- Zr2Cu2Ga3 in Cmcm: r2SCAN+rVV10 B$_0$ 134 GPa
- NaCN2H in Pbcm: DFT (r2SCAN) Wulff shape elongation 1.67, flatness of the Wulff construction 1.02, fraction of the Wulff shape covered by the predominant {hkl} family 26 %, weighted surface energy of the Wulff shape 0.29 J m-2, formation energy of a 5 nm nanoparticle -0.321 eV per atom, particle sphericity from the Wulff construction 0.906
- (101) Rh$_3$Sr$_2$Ge$_5$ surface in Ibam, slab: large: RPBE E$_{ad}$ of H using RPBE -0.224 eV
- Lu$_7$Y$_8$ScO$_{32}$ in Cm: hybrid DFT (HSE06) theoretical energy band gap 5.78 eV
- (110) bcc niobium metal surface: RPA, on RPBE's structures CO adsorption energy (RPA) -2.15 eV
- Hf$_8$Zn$_7$SbF$_{48}$ in P-1: PBE0 mean atomic volume 16.2 A^3/atom
- barium magnesium tantalum oxide (Ba$_3$MgTa$_2$O$_9$) in P6$_3$/mmc: r2SCAN+U, scaled to measurement Mn²⁺ emission energy (r2SCAN+U) 1.70 eV
- lanthanum zirconium oxide (La$_2$Zr$_2$O$_7$) in Fd-3m: hybrid DFT (HSE06) theoretical energy band gap 5.65 eV